Simulation summary

Task: estimate the SevenNet-0 (machine-learned potential) result for triclinic Ge3PO4F3 (P1, triclinic).
Answer: Hill shear modulus 6.64 GPa, Hill-averaged Young's modulus 16.27 GPa, Hill-averaged Poisson ratio 0.226, longitudinal acoustic velocity (polycrystalline average) 2.472 km s⁻¹, vt (polycrystal) 1.471 km s⁻¹ and Debye temperature ΘD from the average sound velocity 184.3 K

Task: estimate the PET-MAD-S 1.6 (machine-learned potential) result for orthorhombic Cu2CdGeS2Te2 (Fmm2, orthorhombic).
Answer: Hill shear modulus 21.66 GPa, Hill-averaged Young's modulus 57.88 GPa, Hill-averaged Poisson ratio 0.336, longitudinal acoustic velocity (polycrystalline average) 4.004 km s⁻¹, vt (polycrystal) 1.990 km s⁻¹ and Debye temperature ΘD from the average sound velocity 230.6 K

Q: What does MACE-MPA-0 (machine-learned potential) give for tetragonal RbKCdO2 (I4mm, tetragonal)?
A: The Hill shear modulus is 10.83 GPa, the Hill-averaged Young's modulus is 28.27 GPa, the C11 is 32.89 GPa, the C12 is 10.85 GPa, the C13 is 18.91 GPa and the C33 is 76.28 GPa.

Q: What does SevenNet-l3i5 (machine-learned potential) give for cubic TiNbMoCo (F-43m, cubic)?
A: The Hill shear modulus is 32.82 GPa, the Hill-averaged Young's modulus is 92.24 GPa, the C11 is 199.8 GPa, the C12 is 143.1 GPa, the C44 is 36.18 GPa and the Hill-averaged Poisson ratio is 0.405.